Computed values

Compound & System & Functional & Remark & Log10 of the rate constant of crossing the barrier in s⁻¹ (from the adsorbed state, 400 °C) \\
\hline
α-cristobalite SiO₂(101) with a single-silanol surface concentration of 4.9 × 10¹⁴ cm⁻² & reaction O-AlCl(OH)* + H2O → O-Al(OH)2* + HCl (co-reactant's ligand exchange; following O-H* + AlCl3 → O-AlCl2* + HCl and then O-AlCl2* + H2O → O-AlCl(OH)* + HCl; the grafted Al is bonded to one O and one OH of the surface), slab area 1.63 nm² per cell & transition-state theory on RPBE//r²SCAN+rVV10 & r2SCAN+rVV10 missed its lab check on barriers; a higher saddle may lie on the way & 5.8 \\